| compound | case | theory | remark | ΔE_seg (bulk Cu substitutional reference, negative = exothermic segregation) [eV] |
|---|---|---|---|---|
| Si at the Σ27(115)[1-10] STGB in fcc Cu | substituting for Cu 1.0 Å from the boundary plane, one solute atom per 1.00 nm² | r2SCAN | this method missed its lab check | -0.13 |